DFT results

| crystal | symmetry | functional | magnetization M [μB per atom] |
|---|---|---|---|
| Mo2PbO8 | I-4 | r²SCAN+U | 0.00 |
| Mg2SiO4 | Pmma | r²SCAN | 0.00 |